DFT results

According to r²SCAN+rVV10, a surface Hf atom (bonded to 6 O, and to I of the adsorbate; 3.1 Å below the adsorbate-free surface's top heavy atom) beside intact adsorbed HfI4 on am-HfO2 with a surface OH concentration of 6.7 per nm² (adsorbed at a surface density of 0.84 × 10¹⁴ per cm²) (remark: one small patch, and a learned potential made the glass) has a shortest bond length Hf-O of 2.03 Å, a longest bond length Hf-O of 2.22 Å and a bond length Hf-I (to the adsorbate) of 3.34 Å.